Calculated properties

Crystal, Case, Theory, Remark, "Interfacial Al–Hf contact density (Al in the film, Hf in the electrode) [per nm²]", "Minimum d(Al–Hf) across the interface (film Al, electrode Hf) [angstrom]", ⟨d⟩ of Al(film)–Hf(electrode) contacts [angstrom], "Interfacial Sc–Hf contact density (Sc in the film, Hf in the electrode) [per nm²]", "Minimum d(Sc–Hf) across the interface (film Sc, electrode Hf) [angstrom]", ⟨d⟩ of Sc(film)–Hf(electrode) contacts [angstrom]
"shorted parallel-plate capacitor made of (0001)-oriented WZ Al0.67Sc0.33N and (111)-oriented, nitrogen-terminated HfN electrodes", "8 cation planes thick, ordered alloy with zigzag chains of the rarer cation, rock-salt HfN strained to fit the film, abrupt single-domain model, at the interface that the polarization points toward", r2SCAN+rVV10, not checked against measurements; an electrode reconstructed, 21.7, 3.37, 3.42, 10.9, 3.54, 3.58